Calculated properties

Q: What does r2SCAN+rVV10 give for the reaction SiH2(NEt2)2 → SiH(NEt2)2* + H* (SiH2(NEt2)2 = bis(diethylamino)silane) on bare Mo(110) slab (1.12 nm² surface unit cell) (remark: not checked against measurements)?
A: The reaction energy with the products still adsorbed, referenced to the separated reactants is -3.77 eV.

Q: What does r2SCAN+rVV10//rev-vdW-DF2 give for the reaction Hhfac* → hfac* + H* on Ru(0001) (Hhfac: hexafluoroacetylacetone (enol), hfac: hexafluoroacetylacetonate) (remark: not checked against measurements)?
A: The energy of reaction with all species adsorbed separately is -0.55 eV.

Task: estimate the rev-vdW-DF2//r2SCAN+rVV10 result for the reaction O-H* + Mo(MeCp)(CO)2(NO) → O-Mo(CO)2(NO)* + MeCpH (Mo(MeCp)(CO)2(NO) = dicarbonyl(methylcyclopentadienyl)(nitrosyl)molybdenum) on non-crystalline SiO₂ with 4.1 surface OH groups per square nanometer (1.45 nm² surface unit cell) (remark: not checked against measurements; one patch of a glass that a learned potential made; the slab has a lower form).
Answer: reaction energy with the products still adsorbed, referenced to the separated reactants -0.22 eV, reaction energy from the separated reactants to the separated products 0.67 eV and product desorption energy 0.90 eV

Q: What does rev-vdW-DF2//r2SCAN+rVV10 give for the reaction O-H* + hexyne → O-(hexyne·H)* (hexyne = 3-hexyne) on TiN(111) terminated by a full O overlayer where the next N plane would sit, with one H per three O (0.93 nm² surface unit cell) (remark: not checked against measurements)?
A: The reaction energy with the products still adsorbed, referenced to the separated reactants is -1.31 eV.